DFT-PBEsol gives V_Si on Si-terminated C11b WSi₂(101) (lowest-energy termination, no surface reconstruction) (remark: the same calculation in r2SCAN missed its lab check on pure metals' adatoms; this ideal face wouldn't be stable in equilibrium) a migration barrier along [010] of 1.16 eV and an energy barrier to migration at right angles to [010] of 1.54 eV.